Calculated properties

crystal; method; remark; reaction energy E_rxn, non-interacting separate adsorbates [eV]
SiClI3(ads) → SiClI2(ads) + I(ads) on Si-terminated CoSi2(111); optB88-vdW//rev-vdW-DF2; not checked against measurements; -1.22
dissociation of adsorbed SiH2F into SiHF* and H* on Si-terminated t-MoSi2(112) (tetragonal); optB88-vdW//rev-vdW-DF2; not checked against measurements; -0.25